A Cl atom (bonded to Al of the surface) of reacted TiCl4 (split into Cl3Ti (on Al and O) and Cl (on Al)) on bare amorphous Al2O3 (coverage 0.90 per nm²) was studied in HSE06 ΔSCF on r2SCAN+rVV10 geometries (remark: its lab check passed, but had no case like this; one small patch, and a learned potential made the glass; other products may be lower), where its BE(Cl 2p3/2) relative to E_vac of the surface prior to adsorption (single-line experimental calibration) equals 204.24 eV.
A Cl atom (bonded to Al; accepting an H bond from O) of intact adsorbed AlMe2Cl on hydroxylated α-quartz SiO₂(0001) (9.7 geminal OH/nm²) (coverage 0.70 per nm²) was studied in HSE06 ΔSCF on r2SCAN+rVV10 geometries (remark: its lab check passed, but had no case like this), where its BE(Cl 2p3/2) relative to E_vac of the surface prior to adsorption (single-line experimental calibration) equals 204.22 eV.
A Cl atom (in Cl2Si; bonded to Si, and to Ru of the surface) of reacted SiHCl3 (split into Cl2Si (on O and Ru), H (on Ru) and Cl (on Ru)) on Ru(0001) with a quarter monolayer of atomic oxygen adsorbed at hcp hollows in a (2×2) arrangement (coverage 0.99 per nm²) was studied in PBEsol ΔSCF on r2SCAN+rVV10 geometries (remark: its lab check passed, but had no case like this; other products may be lower), where its BE(Cl 2p3/2) relative to the Fermi edge with single-line experimental calibration equals 198.87 eV.